DFT results

| compound | case | functional | remark | distance from the attacked Si to the leaving F [Å] | distance from the attacked Si to the molecule's O [Å] | distance from the molecule's O to the transferred H [Å] | distance from the leaving F to the transferred H [Å] |
|---|---|---|---|---|---|---|---|
| fluorosilicate glass (SiOF) with 7 atomic percent fluorine (model composition Si36F8O68) | reaction Si-F + H2O → Si-OH + HF of one molecule with one Si-F bond, at one 1.58 Å bond picked as typical, with the attacked Si bonded to F at 1.58, O at 1.60, O at 1.60 and O at 1.63 Å, and the leaving F to 1 Si, with the molecule beside it, before it reacts | r2SCAN+rVV10 | the glass is a bond-switching model | 1.59 | 4.00 | 0.97 | 3.33 |